First-principles data

| Crystal | Symmetry | Case | Functional | Remark | Electron band mass [mₑ] |
|---|---|---|---|---|---|
| α-Zn₂V₂O₇ | C2/c | at 3 GPa | GGA-PBEsol | doubtful | 2.23 |